Mn1 Ni1 Si1 (space group No. 8) by PBEsol → density 7.224 g/cm³, mean distance to the nearest neighbour 2.328 Å, lattice constant a 7.326 Å, lattice constant b 3.681 Å, lattice constant c 4.931 Å, β of the conventional cell 101.5 °
Mo1 Ti2 Zn2 Zr1 (space group No. 65) by LDA → density of states within about 0.2 eV of the Fermi level 0.898 states/eV per atom
Ag1 Au1 Pd2 Sn4 (space group No. 164), +0.5% axial strain in the [0001] direction by PET-OMat-S (machine-learned potential) → energy relative to the unstrained cell 0.097 meV/atom, uniaxial stress, positive in tension 0.249 GPa
Pb2 S3 Sn1 (space group No. 71), initial space group: Immm by r2SCAN → formation energy -0.59 eV/atom
Mo6 Pb1 Sn1 (space group No. 200), +1.5% isotropic strain within the (001) plane by r2SCAN → density 10.88 g/cm³, mean distance to the nearest neighbour 2.616 Å, shortest distance from Sn to its first shell of neighbours 2.846 Å, longest distance from Sn to its first shell of neighbours 2.894 Å, strain normal to the (001) plane -1.010 %
Ba2Ru2AsPF2 (space group Imma) by r2SCAN → lattice constant a 5.858 Å, lattice constant b 5.872 Å, lattice constant c 18.64 Å, density 6.427 g/cm³, mean distance to the nearest neighbour 2.484 Å, shortest distance from As to its first shell of neighbours 2.445 Å
In1 Pd5 Sc4 (space group No. 123) by AM05 → density of states within about 0.2 eV of the Fermi level 0.638 states/eV per atom
Ag1 Pt1 Ru6 (space group No. 123), with the lattice vectors of PtAgCu6 by r2SCAN → mean distance to the nearest neighbour 2.606 Å, mean distance from the Ru site to its 12 nearest neighbours 2.619 Å